[r²SCAN on r²SCAN+rVV10 geometries] amorphous SiO₂ after drying, with 1.4 free OH/nm² and exposed, strained Si centers, Si atom (in C6H15O3Si; bonded to 3 O, and to O of the surface) of reacted Si(OEt)4 (split into C6H15O3Si (on O) and C2H5O (on Si)), coverage 0.69 per nm² (remark: one small patch, and a learned potential made the glass; the surface is metastable, as it has a lower form; other products may be lower): Bader charge of Si (ground state) = 3.21 e, Bader charge of Si (with the core hole, counting its charge) = 3.44 e, adsorbate's gain of Bader electrons with the core hole (which overstates the charge transfer) = 0.22